DFT results

Formula	Case	Functional	Remark	Result
amorphous Ga-Zn mixed oxide with a molar Ga-to-Zn ratio of 1:2	O atom (bonded to 1 Ga and 3 Zn; 3.69 Å from the defect) at an O vacancy holding one H (charge +1; as H on metal; the missing O was bonded to 1 Ga and 2 Zn; nearest metals Ga at 1.7 Å, Zn at 1.9 Å, Zn at 3.3 Å, Zn at 3.3 Å and Ga at 3.3 Å)	HSE06 on r2SCAN geometries	such values missed their lab check; a learned potential made the glass	¹⁷O quadrupolar coupling constant C_Q 2.35 MHz
amorphous In-Ga-Zn-O (In:Ga:Zn = 2:1:2)	O atom (bonded to 2 In, 1 Ga and 1 Zn; 3.23 Å from the defect) at an O vacancy with one H 3.2 Å away (charge -1; as H on metal; the missing O was bonded to 1 In, 1 Ga and 2 Zn; the metals nearest to the vacant site are Ga at 1.5 Å, In at 1.9 Å, Zn at 2.2 Å, In at 3.0 Å and In at 3.6 Å)	r²SCAN	such values missed their lab check; a learned potential made the glass; metals trap two of the electrons, and in HSE06 such forms are almost never as stable as charge +1	¹⁷O quadrupolar coupling constant C_Q 3.17 MHz; asymmetry ηQ of the quadrupole coupling tensor 0.77
amorphous In-Ga mixed oxide with a molar In-to-Ga ratio of 1:5	O atom (bonded to 3 Ga; 3.76 Å from the defect) at an O vacancy (charge 0; the missing O was bonded to 4 Ga; nearest metals Ga at 1.9 Å, Ga at 1.9 Å, Ga at 2.4 Å, Ga at 2.8 Å and Ga at 3.1 Å)	HSE06 on r2SCAN geometries	such values missed their lab check; a learned potential made the glass; includes a lasting rearrangement of the glass	¹⁷O quadrupolar coupling constant C_Q 4.60 MHz
amorphous In-Ga-Zn-O (In:Ga:Zn = 1:1:2)	O atom (bonded to 4 Zn; 3.84 Å from the defect) at an O vacancy with one H 2.1 Å away (charge -1; as H on metal; the missing O was bonded to 1 Ga and 3 Zn; the metals nearest to the vacant site are Ga at 1.5 Å, Zn at 1.7 Å, Zn at 1.8 Å, Zn at 2.0 Å and Zn at 3.3 Å)	r²SCAN	such values missed their lab check; a learned potential made the glass; it may ionize in a larger cell; metals trap two of the electrons, and in HSE06 such forms are almost never as stable as charge +1	¹⁷O quadrupolar coupling constant C_Q 2.71 MHz; asymmetry ηQ of the quadrupole coupling tensor 0.76
amorphous In-Ga oxide (In:Ga = 1:2)	O atom (bonded to 1 In and 2 Ga; 3.63 Å from the defect) at an O vacancy holding two H (charge +2; as one H on metal and a hydroxyl; the missing O was bonded to 1 In and 2 Ga; nearest metals Ga at 1.9 Å, In at 2.2 Å, Ga at 2.5 Å, Ga at 2.8 Å and Ga at 3.6 Å)	LAK on r2SCAN geometries	such values missed their lab check; a learned potential made the glass	¹⁷O quadrupolar coupling constant C_Q 5.43 MHz
Ga2O3 in the amorphous phase	O atom (bonded to 3 Ga; 2.63 Å from the defect) at an O vacancy (charge +2; the missing O was bonded to 3 Ga; nearest metals Ga at 2.0 Å, Ga at 2.2 Å, Ga at 2.6 Å, Ga at 3.1 Å and Ga at 3.4 Å)	r²SCAN	such values missed their lab check; a learned potential made the glass	¹⁷O quadrupolar coupling constant C_Q 6.32 MHz; asymmetry ηQ of the quadrupole coupling tensor 0.63
amorphous In-Ga-Zn oxide (In:Ga:Zn = 3:1:1)	O atom (neighbours Zn at 1.96 Å (which has 4 O), Zn at 1.96 Å (4 O), Zn at 1.98 Å (4 O), In at 2.14 Å (6 O); 2.92 Å from the defect) at an O vacancy holding one H (charge -1; as H on metal; the missing O was bonded to 2 In and 2 Zn; nearest metals Zn at 1.7 Å, Zn at 1.9 Å, In at 2.4 Å, Zn at 2.5 Å and Ga at 3.2 Å)	HSE06 on r2SCAN geometries	such values missed their lab check; a learned potential made the glass; it may ionize in a larger cell; metals trap two of the electrons, and in HSE06 such forms are almost never as stable as charge +1; includes a lasting rearrangement of the glass	¹⁷O quadrupolar coupling constant C_Q 3.04 MHz; asymmetry ηQ of the quadrupole coupling tensor 0.12
amorphous In-Ga-Zn-O (In:Ga:Zn = 5:1:3)	O atom (bonded to 2 In and 1 Zn; 3.91 Å from the defect) at an O vacancy holding one H (charge -1; as H on metal; the missing O was bonded to 2 In and 2 Zn; nearest metals In at 1.7 Å, In at 2.0 Å, Zn at 2.3 Å, Zn at 2.9 Å and Ga at 3.6 Å)	HSE06 on r2SCAN geometries	such values missed their lab check; a learned potential made the glass; it may ionize in a larger cell; metals trap two of the electrons, and in HSE06 such forms are almost never as stable as charge +1	¹⁷O quadrupolar coupling constant C_Q 5.45 MHz
amorphous In-Zn oxide (In:Zn = 1:2)	O atom (bonded to 2 In and 2 Zn; 2.59 Å from the defect) at an O vacancy holding one H (charge +1; as H on metal; the missing O was bonded to 2 In and 2 Zn; nearest metals Zn at 1.9 Å, In at 2.1 Å, In at 2.2 Å, Zn at 2.7 Å and Zn at 3.4 Å)	LAK on r2SCAN geometries	such values missed their lab check; a learned potential made the glass; includes a lasting rearrangement of the glass	¹⁷O quadrupolar coupling constant C_Q -1.93 MHz
amorphous In-Ga-Zn oxide (In:Ga:Zn = 1:3:2)	O atom (bonded to 3 Ga and 1 Zn; to 2 Ga and 1 Zn without the defect; 2.45 Å from the defect) at interstitial H (charge -1; as H on metal; nearest metals Ga at 1.8 Å, Zn at 1.8 Å, Zn at 2.8 Å, In at 2.9 Å and Ga at 3.1 Å)	LAK on r2SCAN geometries	such values missed their lab check; a learned potential made the glass; usually not the lowest form at this charge	¹⁷O quadrupolar coupling constant C_Q 3.53 MHz
amorphous Ga-Zn oxide (Ga:Zn = 1:1)	O atom (bonded to 1 Ga and 3 Zn; 3.34 Å from the defect) at interstitial H (charge -1; as a hydroxyl; nearest metals Ga at 2.5 Å, Zn at 2.6 Å, Zn at 2.8 Å, Zn at 2.8 Å and Ga at 3.1 Å)	LAK on r2SCAN geometries	such values missed their lab check; a learned potential made the glass; metals trap two of the electrons; includes a lasting rearrangement of the glass; the sign means little, as η is near 1	¹⁷O quadrupolar coupling constant C_Q 1.58 MHz
amorphous In-Ga-Zn oxide (In:Ga:Zn = 3:2:1)	O atom (bonded to 3 In and 1 Ga; 2.53 Å from the defect) at an O vacancy holding one H (charge -1; as H on metal; the missing O was bonded to 2 In and 2 Ga; nearest metals Ga at 1.6 Å, In at 2.1 Å, Ga at 2.2 Å, In at 2.8 Å and Zn at 3.4 Å)	LAK on r2SCAN geometries	such values missed their lab check; a learned potential made the glass; it may ionize in a larger cell; metals trap two of the electrons, and in HSE06 such forms are almost never as stable as charge +1	¹⁷O quadrupolar coupling constant C_Q 2.27 MHz